First-principles data

- the (10-11) surface of hexagonal (P-3m1) La2O3, with water at a chemical potential of -1.0 eV from a free molecule's energy at 0 K, lowest termination found: r2SCAN+rVV10 (remark: this method missed its lab check) surface formation energy 0.56 J/m^2